Computed values

Q: What does rev-vdW-DF2 give for the band of the C-C stretch of CH bonded to two C and Ru (the 3rd highest in wavenumber of 3 such; 3 modes per cell) at the reacting site after the step RuCp2 → C10H9Ru* + H* (RuCp2 dissociates at a C-H bond of a ring) on (2×2)-O/Ru(0001), 0.25 ML in hcp hollow sites (1.0 nm² cell) (remark: such values missed their lab check in r2SCAN+rVV10; the product may have lower forms)?
A: The harmonic wavenumber (intensity-weighted mean) is 1087 cm-1.

Q: What does r2SCAN+rVV10 give for the band of the umbrella of CH3 bonded to Pt (the higher in wavenumber of 2 such; one mode per cell) at the reacting site after the step Pt(MeCp)Me3 → C9H15Pt* + H* (Pt(MeCp)Me3 dissociates at a C-H bond of the ring's methyl) on bare Ir(111) (1.0 nm² cell) (remark: such values missed their lab check in r2SCAN+rVV10; the product may have lower forms)?
A: The harmonic wavenumber is 1272 cm-1 and the harmonic wavenumber with D in place of H is 974 cm-1.

Q: What does r2SCAN+rVV10 give for the band of the bend of NH bonded to two Si (mixed with the antisymmetric Si-N stretch of NH bonded to two Si; the 2nd highest in wavenumber of 3 such; one mode per cell) at the reacting site after the step N-HfCl3* + NH3 → N-HfCl2(NH2)* + HCl (earlier: HfCl4 binds at N-H and loses Cl as HCl) on NH2/NH-terminated β-Si3N4(0001) (6.0 NH2 nm⁻², 6.0 NH nm⁻²) (1.5 nm² cell) (remark: such values missed their lab check in r2SCAN+rVV10; the product may have lower forms)?
A: The harmonic wavenumber is 1152 cm-1 and the harmonic wavenumber with D in place of H is 992 cm-1.

Task: estimate the HSE06 at r2SCAN's lattice result for a complex of substitutional P on the N site and substitutional S on the N site in wurtzite gallium nitride (P6_3mc, no. 186) (charge +1, C1 symmetry, local vibrational mode: the 3rd highest of 3, mainly a stretch of Ga-P, in a phonon gap) (remark: its lab check passed, but had no case like this).
Answer: harmonic wavenumber 473 cm-1

Task: estimate the rev-vdW-DF2 result for the band of the Ge-C stretch of CH3 bonded to Ge (one mode per cell) at the reacting site before the step CH3* + H* → CH4(g) (at two bonded surface atoms (Ge-CH3 and Ge-H)) on otherwise H-covered Si(110) (1.3 nm² cell).
Answer: harmonic wavenumber 539 cm-1

Q: What does r2SCAN+rVV10 give for a gain peak (mostly the O-H stretch of hydrogen-bonded OH bonded to Si; the lower in wavenumber of 2 such) in the infrared difference spectrum (after less before, reacting groups only, field normal to the surface, 20 cm-1 line width) of the step O-MoCl4* + H2O → O-MoCl3(OH)* + HCl (earlier: MoCl5 binds at O-H and loses Cl as HCl) on α-cristobalite SiO2(101) with 4.9 single silanols per nm² (1.6 nm² cell) (remark: such values missed their lab check in r2SCAN+rVV10; the product may have lower forms)?
A: The harmonic wavenumber is 3582 cm-1.

Task: estimate the rev-vdW-DF2 result for the band of the rock of CH3 bonded to Al (the 2nd highest in wavenumber of 4 such; one mode per cell) at the reacting site before the step AlMe2* → AlMe* + Me* (earlier: AlMe3 monomer dissociates at its bond to Me) on amorphous InGaZnO4 with no adsorbates (1.2 nm² cell) (remark: such values missed their lab check in r2SCAN+rVV10; one small patch, and a learned potential made the glass).
Answer: harmonic wavenumber 665 cm-1

Task: estimate the r²SCAN result for a complex of substitutional Si on the Hf site and the O self-interstitial in o-hafnium oxide (Pca2_1, no. 29) (charge +1, C1 symmetry, local vibrational mode: the only one, mainly a stretch of O-O) (remark: its lab check passed, but had no case like this).
Answer: harmonic wavenumber 1091 cm-1, harmonic wavenumber (¹⁸O in place of ¹⁶O at the defect's O) 1060 cm-1 and harmonic wavenumber (¹⁸O in place of ¹⁶O at an O 1.34 Å from the defect's O) 1061 cm-1

Q: What does r²SCAN give for Mo on W's site next to interstitial H in 2H-WSe2 (P63/mmc) (2H polytype, at the measured lattice, charge +1, Cs symmetry, local vibrational mode: the 3rd highest of 3 found about its light atoms)?
A: The harmonic wavenumber is 793 cm-1 and the harmonic wavenumber (D in place of the defect's H) is 563 cm-1.

Task: estimate the r²SCAN result for a complex of Al on a lattice site and N on a lattice site in diamond-cubic germanium (at the measured lattice, charge 0, C3v symmetry, local vibrational mode: the 4th highest of 4).
Answer: harmonic wavenumber 313 cm-1 and harmonic wavenumber (¹⁵N in place of ¹⁴N at the defect's N) 312 cm-1

Q: What does r²SCAN give for a complex of substitutional Si on the Hf site and substitutional W on the Hf site in ordered Hf0.5Zr0.5O2 (Pc, no. 7) (polar orthorhombic phase, Hf and Zr in alternate (001) planes, charge +2, C1 symmetry, local vibrational mode: the highest of 3 found about its light atoms) (remark: its lab check passed, but had no case like this)?
A: The harmonic wavenumber is 887 cm-1, the harmonic wavenumber (96-site cell, one k-point) is 891 cm-1, the harmonic wavenumber (³⁰Si in place of ²⁸Si at the defect's Si) is 882 cm-1 and the harmonic wavenumber (¹⁸O in place of ¹⁶O at an O 1.67 Å from the defect's Si) is 854 cm-1.

Task: estimate the GGA-PBEsol result for the band of the antisymmetric Ga-F stretch of F bonded to two Ga (4 modes per cell) on fluorinated β-Ga2O3(010), with 2.9 terminal F and 8.7 bridging F per nm² (1.4 nm² cell) (remark: such values missed their lab check in r2SCAN+rVV10).
Answer: harmonic wavenumber (intensity-weighted mean) 529 cm-1

Q: What does r2SCAN+rVV10 give for the band of the umbrella of CH3 bonded to N (6 modes per cell) at the reacting site after the step O-H* + Hf(NMe2)4 → O-Hf(NMe2)3* + HNMe2 on AlN(10-10), with one OH on each top Al and one H on each top N (0.9 nm² cell) (remark: noisy force constants; the product may have lower forms)?
A: The harmonic wavenumber (intensity-weighted mean) is 1438 cm-1 and the harmonic wavenumber with D in place of H is 1093 cm-1.

Q: What does GGA-PBEsol give for the band of the O-H stretch of hydrogen-bonded OH bonded to Si (11 modes per cell) at the reacting site before the step O-H* + HfCl4 → O-HfCl3* + HCl on 4H-SiC(0001), with one OH on each top Si atom (1.0 nm² cell) (remark: an idealized termination)?
A: The harmonic wavenumber (intensity-weighted mean) is 3457 cm-1.

Task: estimate the RPBE at r2SCAN's lattice result for a complex of substitutional Si on the Al site and a missing Al atom in rhombohedral perovskite lanthanum aluminate (charge -2, C1 symmetry, local vibrational mode: the only one) (remark: its lab check passed, but had no case like this; may lie within the host's longitudinal optical band).
Answer: harmonic wavenumber 781 cm-1

Task: estimate the r²SCAN result for the P self-interstitial in ZB indium phosphide (charge +1, Cs symmetry, further mode above the host's phonon bands: the highest of 3, largest on a P with 4 In as neighbours).
Answer: harmonic wavenumber 351 cm-1

Task: estimate the r2SCAN+rVV10 result for the band of the C-H stretch of CH bonded to two C and Co (the lower in wavenumber of 2 such; 2 modes per cell) at the reacting site after the step CoCp(CO)2 → Co(C5H5)(CO)* + CO* on adsorbate-free Mo(110) (1.1 nm² cell) (remark: such values missed their lab check in r2SCAN+rVV10; the product may have lower forms).
Answer: harmonic wavenumber (intensity-weighted mean) 3156 cm-1, anharmonic wavenumber (Morse estimate) 3023 cm-1 and harmonic wavenumber with D in place of H 2336 cm-1